MgGa2SnN4 (No. 31), wavelength: 248 by HSE -> HSE06 refractive index at 248 nm 2.53, double refraction at 248 nm calculated from HSE06 hybrid-functional bands 0.050